Simulation summary

Formula, Space group, Case, Method, Remark, Formation energy [eV]
Mg2Zn5Te7, Imm2, "neutral Zn vacancy (site 2 of 3), 28-atom cell, from the pure elements", r2SCAN, -, 2.8
In2Ga6As3Sb5, No. 42, "neutral interstitial Sb, vs. pure elements, 32 atoms/cell", SevenNet-0 (machine-learned potential), -, 2.3
Mg4Rh2AuCu, No. 166, "neutral vacancy on the Cu sublattice, vs. pure elements, 32 atoms/cell", WC, doubtful: it includes the strain energy of another functional's geometry, 0.5
ZrBi, No. 198, "neutral Bi-on-Zr antisite defect, 32-atom supercell, Zr-rich conditions", r2SCAN+D3(BJ)-ATM+SOC, doubtful: it includes the strain energy of another functional's geometry, 3.4
Al4CN2O, No. 121, "neutral N-on-C antisite defect, vs. pure elements, 40 atoms/cell", HSE06, doubtful: it includes the strain energy of another functional's geometry, -1.4
Pb4SnZnTe6, No. 1, "neutral vacancy on the Pb sublattice (site 2 of 4), vs. pure elements, 36 atoms/cell", PET-MAD-S 1.6 (machine-learned potential), -, 1.3
Pd9AgBi2, P4/mmm, "neutral Pd-on-Bi antisite, 24-atom cell, from the pure elements", r2SCAN-L, doubtful: it includes the strain energy of another functional's geometry, 0.8
Ta7Mo, No. 166, "neutral vacancy on the Ta sublattice (next to 3 Mo and 11 Ta), 32-atom supercell, Mo-rich conditions", GAM, doubtful: it includes the strain energy of another functional's geometry, 5.4